SiF2I2 on Co/Si-terminated CoSi(100) was studied in rev-vdW-DF2, where its minimum bond length from adsorbed-species iodine to surface cobalt equals 2.59 Å, its longest F–Si bond in the adsorbed species equals 1.60 Å and its d_Si–I of the adsorbed species equals 2.50 Å.
adsorbed TiI4 on bare Co(0001) (coverage 1.19 per nm², intact) was studied in r²SCAN+rVV10 (remark: partly dissociated, with a bond stretched by over 18%), where its min. d(I–Co), adsorbate I to surface Co equals 2.63 Å, its min. d(Ti–Co), adsorbate Ti to surface Co equals 2.20 Å and its largest adsorption-induced change in I-Ti bond length equals 0.481 Å.
Within rev-vdW-DF2, SiH2I2 on Co/Si-terminated CoSi2(110) is found to have a minimum bond length from adsorbed-species iodine to surface cobalt of 2.70 Å, a d_I–Si of the adsorbed species of 2.49 Å and a d_Si–H of the adsorbed species of 1.49 Å.